Computed values

When the (010) facet of ZnMoO4 (zinc molybdate) (P21/c) (10.2-Å-thick slab) is calculated with PBEsol, the conduction band minimum below the vacuum level is 4.01 eV.